{"formula": "AgFHO", "sg": "P2₁2₁2₁", "xc": "DFT-r2SCAN", "EFG V_zz (Ag) [×10²¹ V/m²]": -10.8, "η_Q(Ag)": 0.25, "EFG V_zz (O) [×10²¹ V/m²]": -4.87, "η_Q(O)": 0.36, "magnitude of the O quadrupole coupling constant [MHz]": 3.01, "position of the highest-frequency peak in the oxygen NQR spectrum [MHz]": 0.882}
{"formula": "O₁₄P₄PbV₂", "sg": "P1̄", "xc": "r2SCAN+U", "elastic constant C44 [GPa]": 48.0, "elastic constant C55 [GPa]": 62.5, "elastic constant C66 [GPa]": 34.5, "elastic constant C14 [GPa]": -0.7, "elastic constant C15 [GPa]": -21.0, "elastic constant C16 [GPa]": 11.6}
{"formula": "GaZnZr₄", "sg": "P4/mcc", "xc": "DFT-r2SCAN", "real part of the dielectric function at 633 nm": 0.34, "imaginary part of the relative permittivity at 633 nm": 21}
{"formula": "Co5Ni4", "sg": "I4/mmm", "xc": "DFT-r2SCAN", "real part of the dielectric function at 633 nm": -9.7, "imaginary part of the relative permittivity at 633 nm": 20}